Computed values

formula & system & functional & remark & result \\
\hline
single Rh adatom at a step along the close-packed direction of Rh(100) & - & DFT-PBEsol & the same calculation in r2SCAN+rVV10 missed its lab check on barriers & hop barrier on the terrace at the top of the step 1.055 eV; barrier to adatom hopping along the ascending step edge, on the lower terrace side 0.806 eV; step-descent barrier by hopping, from the upper step edge 1.457 eV; excess energy of the hop-down transition state over the terrace-hop transition state 0.468 eV; energy barrier for an adatom at the upper step edge to descend by exchange with a step-edge atom 1.172 eV; Ehrlich-Schwoebel (ES) barrier, exchange mechanism, as descent saddle minus terrace saddle 0.183 eV \\
a bilayer of WSSe (S-W-Se from the bottom) on WSe2 in AbA BaB stacking & sites lettered from the bottom, anions in capitals, strained to a common lattice & r2SCAN+rVV10 & not checked against measurements & calculated VBM–CBM gap 1.0 eV \\